Q: What does r²SCAN give for a Ga atom (bonded to 5 O; 3.26 Å from the defect) at interstitial H (charge -1; as a hydroxyl; nearest metals Ga at 2.5 Å, In at 2.7 Å, Ga at 2.7 Å, Ga at 2.9 Å and Ga at 2.9 Å) in amorphous indium gallium oxide with an atomic In:Ga ratio of 1:5 (remark: not checked against measurements; a learned potential made the glass; metals trap two of the electrons, and in HSE06 such forms are almost never as stable as charge +1; without the cell's charged background, about 0.2 eV higher per unit of positive charge; with the core hole its sign may differ)?
A: The initial-state Ga 1s binding-energy shift (relative to its element's mean in the defect-free film) is -0.07 eV and the initial-state Ga 1s binding-energy shift (relative to the same atom without the defect) is 0.02 eV.

Q: What does r²SCAN give for a Ga atom (bonded to 5 O; 3.32 Å from the defect) at an O vacancy holding one H (charge -1; as H on metal; the missing O was bonded to 1 In and 2 Ga; nearest metals In at 1.7 Å, Ga at 1.9 Å, Ga at 1.9 Å, Ga at 3.2 Å and Ga at 3.6 Å) in amorphous In-Ga-Zn oxide (In:Ga:Zn = 1:4:1) (remark: not checked against measurements; a learned potential made the glass; metals trap two of the electrons, and in HSE06 such forms are almost never as stable as charge +1; without the cell's charged background, about 0.2 eV higher per unit of positive charge; with the core hole its sign may differ)?
A: The initial-state Ga 1s binding-energy shift (relative to its element's mean in the defect-free film) is 0.48 eV and the initial-state Ga 1s binding-energy shift (relative to the same atom without the defect) is -0.13 eV.

Task: estimate the r²SCAN result for a Ga atom (bonded to 5 O; to 4 O without the defect; 3.62 Å from the defect) at an O vacancy holding one H (charge +1; as H on metal; the missing O was bonded to 3 Ga; nearest metals Ga at 1.7 Å, Ga at 1.8 Å, Ga at 2.6 Å, Ga at 3.3 Å and Ga at 3.4 Å) in amorphous gallium zinc oxide with an atomic Ga:Zn ratio of 5:1 (remark: not checked against measurements; a learned potential made the glass; includes a lasting rearrangement of the glass; without the cell's charged background, about 0.2 eV higher per unit of positive charge; with the core hole its sign may differ).
Answer: initial-state Ga 1s binding-energy shift (relative to its element's mean in the defect-free film) 0.27 eV and initial-state Ga 1s binding-energy shift (relative to the same atom without the defect) -0.08 eV